First-principles data

When Rb$_3$SmBi$_2$Te$_6$ [C2/m, monoclinic] is calculated with r2SCAN+rVV10 shifted to the HSE06 gap, the n(0) is 2.97, the clamped-ion dielectric permittivity ε(∞) is 8.83, the real refractive index (589 nm) is 3.68, the static electronic birefringence is 0.333, the Δn at 589 nm is 0.785 and the photon energy hν at the 1 per micron onset of direct absorption is 2.47 eV. We ran r2SCAN+rVV10 shifted to the HSE06 gap on Rb$_2$NaPaSe$_4$ [P2/m, monoclinic] and found that its n(0) is 2.24, its clamped-ion dielectric permittivity ε(∞) is 5.01, its real refractive index (589 nm) is 2.44, its static electronic birefringence is 0.234, its Δn at 589 nm is 0.323 and its photon energy hν at the 1 per micron onset of direct absorption is 2.50 eV. We ran r2SCAN shifted to the HSE06 gap + spin-orbit coupling on LiLuTeS [P3m1, trigonal] and found that its n(0) is 2.41, its clamped-ion dielectric permittivity ε(∞) is 5.83, its real refractive index (589 nm) is 2.58, its static electronic birefringence is 0.192, its Δn at 589 nm is 0.273 and its photon energy hν at the 1 per micron onset of direct absorption is 3.26 eV. When PbInI$_2$Cl [Cmcm, orthorhombic] is calculated with r2SCAN shifted to the HSE06 gap + spin-orbit coupling, the n(0) is 2.55, the clamped-ion dielectric permittivity ε(∞) is 6.53, the real refractive index (589 nm) is 2.98, the static electronic birefringence is 0.277, the Δn at 589 nm is 0.534 and the photon energy hν at the 1 per micron onset of direct absorption is 2.12 eV. We ran r2SCAN shifted to the HSE06 gap on Tl$_2$BaMo$_2$O$_8$ [R-3m, rhombohedral] and found that its n(0) is 2.06, its clamped-ion dielectric permittivity ε(∞) is 4.24, its real refractive index (589 nm) is 2.12, its static electronic birefringence is 0.010, its Δn at 589 nm is 0.016 and its Abbe no. is 25. When TiVO$_3$ [R3c, rhombohedral] is calculated with r2SCAN+U shifted to the HSE06 gap, the n(0) is 2.99, the clamped-ion dielectric permittivity ε(∞) is 8.97, the real refractive index (589 nm) is 3.43, the static electronic birefringence is 0.089, the Δn at 589 nm is 0.352 and the photon energy hν at the 1 per micron onset of direct absorption is 1.67 eV. We ran r2SCAN shifted to the HSE06 gap on Na$_6$TlF$_{12}$ [R-3, rhombohedral] and found that its n(0) is 1.47, its clamped-ion dielectric permittivity ε(∞) is 2.15, its real refractive index (589 nm) is 1.50, its static electronic birefringence is 0.055, its Δn at 589 nm is 0.060 and its Abbe no. is 16. We ran r2SCAN shifted to the HSE06 gap on SnO2 [Pbcn] and found that its n(0) is 1.94, its clamped-ion dielectric permittivity ε(∞) is 3.78, its real refractive index (589 nm) is 1.99, its static electronic birefringence is 0.049, its Δn at 589 nm is 0.045 and its Abbe no. is 29. As measured, SnO2 (cassiterite, P42/mnm) has a size of the birefringence of 0.1 (single crystal, at 589 nm). As measured, SnO2 (rutile, P42/mnm) has an electronic permittivity of 4. As measured, SnO2 (tetragonal, P42/mnm) has a refractive index of 1.997 (293 K). When Na$_2$LiInF$_6$ [P2$_1$/c, monoclinic] is calculated with r2SCAN shifted to the HSE06 gap, the n(0) is 1.42, the clamped-ion dielectric permittivity ε(∞) is 2.01, the real refractive index (589 nm) is 1.42, the static electronic birefringence is 0.006, the Δn at 589 nm is 0.006 and the Abbe no. is 87. When Li$_2$SrPbBr$_6$ [R3, rhombohedral] is calculated with r2SCAN+rVV10 shifted to the HSE06 gap, the n(0) is 1.94, the clamped-ion dielectric permittivity ε(∞) is 3.78, the real refractive index (589 nm) is 2.00, the static electronic birefringence is 0.038, the Δn at 589 nm is 0.043 and the Abbe no. is 22. We ran r2SCAN shifted to the HSE06 gap on Nb$_2$CoIrGe$_2$ [Pm, monoclinic] and found that its n(0) is 4.24, its clamped-ion dielectric permittivity ε(∞) is 18.0, its real refractive index (589 nm) is 5.46, its static electronic birefringence is 0.033, its Δn at 589 nm is 0.079 and its photon energy hν at the 1 per micron onset of direct absorption is 1.93 eV. We ran r2SCAN shifted to the HSE06 gap on Li$_6$Ho(BO$_3$)$_3$ [P2$_1$/c, monoclinic] and found that its n(0) is 1.62, its clamped-ion dielectric permittivity ε(∞) is 2.61, its real refractive index (589 nm) is 1.63, its static electronic birefringence is 0.055, its Δn at 589 nm is 0.056 and its Abbe no. is 68. We ran r2SCAN+rVV10 shifted to the HSE06 gap on AgNb$_2$PS$_{10}$ [C2/c, monoclinic] and found that its n(0) is 2.62, its clamped-ion dielectric permittivity ε(∞) is 6.87, its real refractive index (589 nm) is 2.84, its static electronic birefringence is 0.239, its Δn at 589 nm is 0.361 and its photon energy hν at the 1 per micron onset of direct absorption is 2.48 eV. We ran r2SCAN+rVV10 shifted to the HSE06 gap on ScTaS$_4$ [C2/m, monoclinic] and found that its n(0) is 3.29, its clamped-ion dielectric permittivity ε(∞) is 10.9, its real refractive index (589 nm) is 4.18, its static electronic birefringence is 0.759, its Δn at 589 nm is 1.128 and its photon energy hν at the 1 per micron onset of direct absorption is 0.68 eV. We ran r2SCAN shifted to the HSE06 gap on NdBN$_2$ [R-3c, rhombohedral] and found that its n(0) is 2.39, its clamped-ion dielectric permittivity ε(∞) is 5.69, its real refractive index (589 nm) is 2.48, its static electronic birefringence is 0.084, its Δn at 589 nm is 0.088 and its Abbe no. is 19. We ran r2SCAN shifted to the HSE06 gap + spin-orbit coupling on LiTlI$_4$ [I-4, tetragonal] and found that its n(0) is 2.26, its clamped-ion dielectric permittivity ε(∞) is 5.10, its real refractive index (589 nm) is 2.77, its static electronic birefringence is 0.006, its Δn at 589 nm is 0.055 and its photon energy hν at the 1 per micron onset of direct absorption is 1.88 eV. When MoBr$_2$Cl$_3$ [P-1, triclinic] is calculated with r2SCAN+U+rVV10 shifted to the HSE06 gap, the n(0) is 2.68, the clamped-ion dielectric permittivity ε(∞) is 7.18, the real refractive index (589 nm) is 2.48, the static electronic birefringence is 0.298, the Δn at 589 nm is 1.278 and the photon energy hν at the 1 per micron onset of direct absorption is 1.14 eV. We ran r2SCAN shifted to the HSE06 gap on Ca$_5$Sn$_2$P$_6$ [Pbam, orthorhombic] and found that its n(0) is 3.03, its clamped-ion dielectric permittivity ε(∞) is 9.17, its real refractive index (589 nm) is 3.60, its static electronic birefringence is 0.158, its Δn at 589 nm is 0.228 and its photon energy hν at the 1 per micron onset of direct absorption is 1.46 eV. When Li$_2$ZnN$_2$H$_2$ [Pbcn, orthorhombic] is calculated with r2SCAN shifted to the HSE06 gap, the n(0) is 1.93, the clamped-ion dielectric permittivity ε(∞) is 3.73, the real refractive index (589 nm) is 1.99, the static electronic birefringence is 0.095, the Δn at 589 nm is 0.123 and the Abbe no. is 20. When LiAgPb$_2$F$_6$ [R-3, rhombohedral] is calculated with r2SCAN shifted to the HSE06 gap + spin-orbit coupling, the n(0) is 1.79, the clamped-ion dielectric permittivity ε(∞) is 3.19, the real refractive index (589 nm) is 1.82, the static electronic birefringence is 0.039, the Δn at 589 nm is 0.044 and the Abbe no. is 35. We ran r2SCAN+rVV10 shifted to the HSE06 gap on Sr$_4$Bi$_2$S [I4/mmm, tetragonal] and found that its n(0) is 3.05, its clamped-ion dielectric permittivity ε(∞) is 9.27, its real refractive index (589 nm) is 3.57, its static electronic birefringence is 0.169, its Δn at 589 nm is 0.059 and its photon energy hν at the 1 per micron onset of direct absorption is 1.13 eV. When CaZn2(BO3)2 [P-3] is calculated with r2SCAN+rVV10 shifted to the HSE06 gap, the n(0) is 1.71, the clamped-ion dielectric permittivity ε(∞) is 2.92, the real refractive index (589 nm) is 1.73, the static electronic birefringence is 0.068, the Δn at 589 nm is 0.072 and the Abbe no. is 51. When TlBa2PuO6 [C2/m] is calculated with r2SCAN shifted to the HSE06 gap, the n(0) is 2.34, the clamped-ion dielectric permittivity ε(∞) is 5.46, the real refractive index (589 nm) is 2.63, the static electronic birefringence is 0.049, the Δn at 589 nm is 0.060 and the photon energy hν at the 1 per micron onset of direct absorption is 2.28 eV. When Rb$_4$CuAuP$_2$ [C2/m, monoclinic] is calculated with r2SCAN+rVV10 shifted to the HSE06 gap, the n(0) is 2.49, the clamped-ion dielectric permittivity ε(∞) is 6.20, the real refractive index (589 nm) is 3.00, the static electronic birefringence is 0.517, the Δn at 589 nm is 1.010 and the photon energy hν at the 1 per micron onset of direct absorption is 2.19 eV. We ran r2SCAN shifted to the HSE06 gap on PON [P1] and found that its n(0) is 1.73, its clamped-ion dielectric permittivity ε(∞) is 3.00, its real refractive index (589 nm) is 1.75, its static electronic birefringence is 0.094, its Δn at 589 nm is 0.102 and its Abbe no. is 58. We ran r2SCAN+rVV10 shifted to the HSE06 gap on KPb2PuBr8 [P2/m] and found that its n(0) is 1.85, its clamped-ion dielectric permittivity ε(∞) is 3.42, its real refractive index (589 nm) is 1.89, its static electronic birefringence is 0.045, its Δn at 589 nm is 0.048 and its Abbe no. is 31. When Fr$_2$CoF$_6$ [Fm-3m, cubic] is calculated with r2SCAN+U shifted to the HSE06 gap, the n(0) is 1.59, the clamped-ion dielectric permittivity ε(∞) is 2.54, the real refractive index (589 nm) is 1.62, the Abbe no. is 32, the photon energy hν at the 1 per micron onset of direct absorption is 4.47 eV and the calculated energy difference ΔE (absorption onset minus band gap) is 0.77 eV. When CeNpO$_2$Te [I4mm, tetragonal] is calculated with r2SCAN shifted to the HSE06 gap, the n(0) is 2.49, the clamped-ion dielectric permittivity ε(∞) is 6.22, the real refractive index (589 nm) is 2.68, the static electronic birefringence is 0.077, the Δn at 589 nm is 0.070 and the photon energy hν at the 1 per micron onset of direct absorption is 2.40 eV. When TlIn$_2$IO$_8$ [Cmmm, orthorhombic] is calculated with r2SCAN shifted to the HSE06 gap, the n(0) is 2.06, the clamped-ion dielectric permittivity ε(∞) is 4.25, the real refractive index (589 nm) is 2.15, the static electronic birefringence is 0.157, the Δn at 589 nm is 0.180 and the photon energy hν at the 1 per micron onset of direct absorption is 2.65 eV. When C-type erbium disilicate is calculated with r2SCAN shifted to the HSE06 gap, the n(0) is 1.71, the clamped-ion dielectric permittivity ε(∞) is 2.91, the real refractive index (589 nm) is 1.72, the static electronic birefringence is 0.050, the Δn at 589 nm is 0.052 and the Abbe no. is 68. We ran r2SCAN shifted to the HSE06 gap on Li$_2$SrBe$_4$O$_6$ [P4/ncc, tetragonal] and found that its n(0) is 1.69, its clamped-ion dielectric permittivity ε(∞) is 2.86, its real refractive index (589 nm) is 1.71, its static electronic birefringence is 0.002, its Δn at 589 nm is 0.002 and its Abbe no. is 71. When Ca$_2$AlF$_7$ [Pnma, orthorhombic] is calculated with r2SCAN shifted to the HSE06 gap, the n(0) is 1.42, the clamped-ion dielectric permittivity ε(∞) is 2.01, the real refractive index (589 nm) is 1.42, the static electronic birefringence is 0.014, the Δn at 589 nm is 0.015 and the Abbe no. is 120.